DFT results

compound	symmetry	case	method	remark	result
clean Pt(111) surface	-	inhibitor layer of aniline (bound by aniline → aniline*), 1.67 nm² cell, 0.6 molecules per nm²	r2SCAN+rVV10	-	fractional coverage based on van der Waals radii 0.24; diameter of the largest gap in the layer 8.6 angstrom; mean molecular height above the surface, measured to the topmost atom 2.9 angstrom
hydroxylated (-111) face of monoclinic-phase ZrO2 bearing 4.5 bridging OH groups per square nanometer	-	Cl atom (bonded to Zr of the surface) of reacted Cl2 (split into Cl (on Zr) and ClHO (with OH from the slab, on Zr)), coverage 0.75 per nm²	r2SCAN+rVV10	other products may be lower	adsorbate–surface Cl–Zr bond length 2.58 angstrom; vertical distance above the highest heavy atom of the adsorbate-free surface 0.7 angstrom
amorphous form of InGaZnO4	-	In atom (bonded to 5 O at 2.12 to 2.20 Å), defect-free, quenched sample 3	HSE06 on r2SCAN geometries	such values missed their lab check, which had only other elements; a learned potential made the glass	¹¹⁵In quadrupolar coupling constant C_Q 230 MHz
dried a-SiO2 with strained, exposed Si atoms and 1.4 free OH groups per nm²	-	N atom (in C6H16NSi; bonded to 2 C and Si) of reacted SiH3(NiPr2) (split into C6H16NSi (on O) and H (on Si)), coverage 0.69 per nm²	r2SCAN on r2SCAN+rVV10 geometries	one small patch, and a learned potential made the glass; the surface is metastable, as it has a lower form; other products may be lower	N Bader charge (ground state) -1.56 e; final-state partial charge on N from Bader analysis, including the charge of the core hole -1.35 e; core-hole-induced increase in the adsorbate's Bader electron count (overestimates CT) 0.09
4-layer stack of H-MoTe2 in AbA CaC AcA CbC stacking	-	sites lettered from the bottom, anions in capitals	DFT (LDA)	not checked against measurements	in-plane lattice constant held at the single-layer value 3.465 angstrom; potential step (top vacuum minus bottom vacuum) 0.0 mV; OOP 2D polarization (positive when pointing up) 0.000 pC/m
In-substituted wurtzite GaN (25% cation-site substitution)	-	stress-free, one quasi-random Ga36In12N48 cell, single domain	DFT-PBEsol	not checked against measurements	C11 301 GPa; C12 122 GPa; C13 94 GPa; C33 327 GPa; C44 77 GPa
gaseous SiF4(NMe3)	-	-	PBE0-D3(BJ)	-	molecular dipole moment 6.05 D; orbital energy of the HOMO -9.01 eV; calculated HOMO-LUMO separation 8.57 eV; zero-point vibrational correction 360.3 kJ mol⁻¹; S°(298 K) 402 J/(mol K); harmonic ν̃ of the most intense IR band 946 1/cm
bare RuAl(110) surface	-	C atom (in C4H10AlO; bonded to H, O and 2 C) of reacted AlMe2(OiPr) (split into C4H10AlO (on Al and Ru) and CH3 (on Ru)), coverage 1.00 per nm²	PBEsol ΔSCF on r2SCAN+rVV10 geometries	not checked against measurements; other products may be lower	core-level C 1s binding-energy shift (relative to C bonded to H, O and 2 C in gaseous AlMe2(OiPr), after adding the adsorbate-free surface's work function) -0.52 eV
OH on an outer site of N in free-standing monolayer MoSi2N4	-	-	hybrid DFT (HSE06)	not checked against measurements	formation energy when neutral (from O2 gas, H2 gas and N2 gas) 0.10 eV
isolated neutral Li–Ta diatomic system	-	lowest electronic state found, spin-unrestricted	scalar-relativistic PBE0	unlike r2SCAN's	number of unpaired electrons (nα − nβ) at r = 0.4 Å 0.00; number of unpaired electrons (nα − nβ) at r = 1.6 Å 0.00
non-defect Si-O bond near the interface of a-InGaZnO4 covered by a-SiO2	-	0.4 Å into the amorphous InGaZnO4 from interface 1, total charge 0, reaction: Si-O + H2 → Si-H + H-O	hybrid DFT (HSE06)	one path at one site in one model; not checked against measurements	ΔEIS vs. neutral site + H2(g) 1.07 eV; apparent reaction barrier measured from the isolated neutral site and gaseous H2 2.78 eV; relative energy of the final state (zero: separated neutral site and H2 gas molecule) 0.95 eV
BHOH* dissociation into BH* and OH* on W(110)	-	-	optB88-vdW//rev-vdW-DF2	not checked against measurements	reaction energy with each species adsorbed separately -0.11 eV
H3O⁺-mediated Si–O bond hydrolysis in Si(OSiH3)3–OSiH3 (SiO2 cluster model) in aqueous solution	-	3 further explicit waters, etchant at 1 mol/L, associative path	ωB97M-V/SMD//B3LYP-D4	this method missed its lab check; probably too high, as the hydronium must stay beside the bond	relative electronic energy of the pre-reactive complex (separated reactants set to zero) -31.9 kJ mol⁻¹; ΔE_elec of the first intermediate (adduct) vs. separated reactants 15.1 kJ mol⁻¹; electronic energy ΔE of the second TS (transfer of H) measured from the separated reactants 21.1 kJ mol⁻¹; electronic energy of the second intermediate (adduct) relative to the isolated reactants 14.1 kJ mol⁻¹; E_elec(TS3, Si–O cleavage) − ΣE_elec(isolated reactants) 14.4 kJ mol⁻¹; relative electronic energy of the product complex (separated reactants set to zero) -16.1 kJ mol⁻¹
the reactant complex of the gas-phase protolysis TaF5 + (CH3)2NNH2 → Ta(CH3N(CH3)NH)F4 + HF	-	singlet	r2SCAN-D4//ωB97X-D3(BJ)	not checked against measurements	enthalpy relative to the separated reactants at 298 K -137.1 kJ mol⁻¹
non-crystalline SiCN hydrogenated to 39 at.% H (cell formula Si36N22C28H54)	-	reaction Si-CH3 + H2 → Si-H + CH4 of one molecule with one Si-CH3 bond, at one 1.87 Å bond picked for a low transition state, with the attacked Si bonded to 2 N and 2 C, and the leaving C to 3 H and 1 Si at angles of 109°, 110° and 114° to the bond, in the product	r2SCAN+rVV10	the glass is a bond-switching model	q_Bader(attacked Si) 2.87 e; partial charge (Bader) on the attacking H of the molecule -0.68 e
TiN(111), with a full layer of NH in the places of the next N	-	butanethiol adsorbed, 0.93 nm² cell, gas at 10 Pa	transition-state theory on r2SCAN+rVV10	not checked against measurements	log10 of the equilibrium fractional coverage by the intact molecule at 250 °C, ignoring reactions -8.0
amorphous In-Ga-Zn oxide (In:Ga:Zn = 1:3:2)	-	O atom (bonded to 2 Ga and 1 Zn; 3.80 Å from the defect) at interstitial H (charge -1; as a hydroxyl; nearest metals Ga at 2.3 Å, Zn at 2.6 Å, Ga at 2.7 Å, Zn at 2.9 Å and Zn at 3.3 Å)	HSE06 on r2SCAN geometries	such values missed their lab check; a learned potential made the glass; metals trap two of the electrons, and in HSE06 such forms are almost never as stable as charge +1	¹⁷O C_Q 4.74 MHz
aqueous cleavage of the Zn-O bond of Zn(OH)(H2O)2-OGa(OH)2(H2O) (a cluster model of an oxide of In, Ga, Zn or Sn, such as IGZO or ITO) by acid hydrolysis with H3O⁺	-	3 further explicit waters, etchant at 1 mol/L, hydrolysis	B3LYP-D4/C-PCM	this method missed its lab check; the metal has fewer neighbors than in many solids, so may react far more easily than its film; the metal may hold too few waters; ωB97M-V's barriers on metals are below measured ones; forms with a further bridge, which can be much lower, were left out	free energy difference at 25 °C between the two points that fix the ωB97M-V barrier (upper minus lower) 15.0 kJ mol⁻¹
wurtzite GaN	-	H interstitial, charge +1, C3v symmetry	DFT (r2SCAN)	-	H-N bond distance at the defect site 1.009 angstrom; total spin magnetic moment 0 μB
CaTiO3 perovskite with 2 Nb on Ti sites and 1 calcium vacancy per 8 f.u.	-	lowest arrangement found, stress-free, space group P1, pseudocubic axes a ≤ b ≤ c	DFT (LDA)	the same calculation in r2SCAN+rVV10 missed its lab check; the cell is polar, so this may be a frozen ferroelectric's response	ω_soft (E ∥ a) 131 1/cm; soft-mode frequency along the b axis 87 1/cm; frequency of the soft mode polarized along c 95 1/cm; soft-mode fraction of the ionic dielectric constant along a 0.16; fraction of the b-axis ionic permittivity due to the soft mode 0.27; relative weight of the soft mode in the phonon part of the permittivity (E ∥ c) 0.09
substrate-free Hf0.5Zr0.5O2 film with a thickness of 2 cation layers, cut parallel to the (010) plane of the polar Pca21 crystal	-	polar axis c, Hf and Zr in alternate planes, with 2 H2O taken up on each face per 27 Å² cell	r2SCAN+rVV10	not checked against measurements; sensitive to the arrangement of H; the k-mesh can miss a band edge	mean electron affinity χ of the two faces, referenced to the bulk conduction band minimum 2.43 eV
TiSi2	Fddd	randomly placed C atoms on Si sites, 2.9 per 100 lattice sites, or 4% of the Si sites	DFT-PBEsol	-	root-mean-square displacement of atoms from their ideal lattice positions 0.16 angstrom; largest principal strain against the perfect crystal at equal volume (in any cell, uncertain by up to 2 points) 0.5 %
gas-phase reaction SeH(NCO) → SeH + NCO	-	-	a collision-limit estimate on ωB97M(2)//PBE0-D3(BJ)	not checked against measurements	maximum possible log10 k∞ at 200 °C, k∞ in s⁻¹ -10.7; maximum possible log10 k∞ at 300 °C, k∞ in s⁻¹ -5.9; maximum possible log10 k∞ at 400 °C, k∞ in s⁻¹ -2.5
disordered RuO2 layer on Ru(0001), with 3.8 OH per nm² (a model of ruthenium's native oxide)	-	(dimethylamino)trimethylsilane adsorbed, 1.57 nm² cell, gas at 10 Pa	transition-state theory on r2SCAN+rVV10	not checked against measurements; includes a change of the surface's moments; includes a rearrangement of the surface; one patch of a glass that a learned potential made	log10 of the equilibrium fractional coverage by the intact molecule at 250 °C, ignoring reactions -1.5